| formula | symmetry | case | functional | remark | result |
|---|---|---|---|---|---|
| Hf2S | P63/mmc | at 8 GPa | PET-MAD-S 1.6 (machine-learned potential) | without LO-TO splitting | highest Γ-point phonon frequency 344 1/cm |
| Cd2Ge2N3Br3 | R3 | - | SevenNet-0 (machine-learned potential) | - | lowest optical phonon frequency at Γ (imaginary shown as negative) -25.19 1/cm |